- Ta2Si in I4/mcm, (101) surface, 3.9 Å film: DFT (LDA) density of states N(E) averaged over approximately E_F ± 0.2 eV 0.866 states/eV per atom
- (110)-oriented Al2CuRu surface in P4/mmm, 6.4-Å-thick slab: DFT (PBEsol) γ_surf 1.85 J m-2
- SiGeP2Br2 in C2: DFT (PBE) (remark: doubtful: it includes the strain energy of another functional's geometry) SiPBr–GePBr mixing energy (Ima2 endmembers as reference) -29.33 meV atom⁻¹
- 1T-hafnium diselenide, 2D form, 1-layer: DFT (PBEsol) harmonic average of the effective mass of holes over crystal directions 0.170 m_0